First-principles data

LuZrN2 (R-3m), face: (0 0 1), rich: N by r²SCAN -> surface formation energy of the most stable termination of the (001) facet at the upper limit of the nitrogen chemical potential 1.65 J m-2
Zr3InN2 (P63/mmc), face: (0 0 1), rich: N by r²SCAN -> surface formation energy of the most stable termination of the (001) facet at the upper limit of the nitrogen chemical potential 1.00 J m-2, work function of the most stable (001) termination in the N-rich limit 4.04 eV